hydroxylated monoclinic ZrO₂(1̄11) with 4.5 bridging OH nm⁻², tricarbonyl(trimethylenemethane)ruthenium adsorbed on a full inhibitor layer of butanal (bound by butanal + H* → C4H9O*; 3.0 per nm²), less one molecule per cell,, 1.33 nm² cell, gas at 10 Pa; transition-state theory on rev-vdW-DF2//r2SCAN+rVV10 (remark: not checked against measurements; with estimated vibrations); log10 of the equilibrium fractional coverage by the intact molecule, ignoring reactions (250 °C) -7.0
Si(111) with 100% of its topmost atoms present as Si–Cl (one Cl each), band of the Si-Cl stretch of Cl bonded to Si (mixed with the motion of the slab's own bonds; one mode per cell), 1.2 nm² cell; DFT-PBEsol; harmonic wavenumber 572 cm-1
Ni (space group Fm-3m), F trapped at a vacancy, ferromagnetic, vacancies in equilibrium, under 1 bar of F2, if no compound forms; r2SCAN on rescaled RPBE geometries (remark: not checked against measurements; this functional tends to overestimate metals' moments); log10 of the solubility in F atoms per host atom (100 °C) -5.7; log10 of the solubility in F atoms per host atom (400 °C) -4.2; log10 of the solubility in F atoms per host atom (800 °C) -3.4
S + Tc system (two neutral atoms in free space), lowest electronic state found, spin-unrestricted; scalar-relativistic CCSD(T) (remark: unlike r2SCAN's); net number of unpaired spins (0.4 Å apart) 1; net number of unpaired spins (0.45 Å apart) 1; net number of unpaired spins (1.6 Å apart) 1
the gas-phase dissociative ionization e⁻ + GaMe(OEt) → Ga(OEt)⁺ + CH3 + 2 e⁻; r2SCAN-D4//ωB97X-D3(BJ) (remark: not checked against measurements); thermochemical threshold energy at 0 K 9.70 eV
bare Mo(110), N atom (bonded to 2 H and N, and to Mo of the surface; one of 2 alike) of intact adsorbed N2H4, coverage 0.89 per nm²; PBEsol ΔSCF on r2SCAN+rVV10 geometries (remark: not checked against measurements); core-level N 1s binding-energy shift (relative to N bonded to 2 H and N in gaseous N2H4, after adding the adsorbate-free surface's work function) -0.14 eV
*AlHCl₂ → *AlCl₂ + *H on the Al/Ir-terminated IrAl(110) facet; harmonic transition-state theory on rev-vdW-DF2 (remark: this method missed its lab check on barriers); log10 of the backward rate constant in s⁻¹ (300 °C, per site at unit coverages) 11.6; log10 of the reaction probability per collision from the gas (300 °C) 0.0
gaseous CBr3; PBE0-D3(BJ); dipole moment 0.19 D; HOMO energy -6.39 eV; calculated HOMO-LUMO gap 3.74 eV; zero-point energy 14.8 kJ/mol; standard entropy at 298 K 337 J/(mol K); harmonic wavenumber of the strongest infrared band 793 cm-1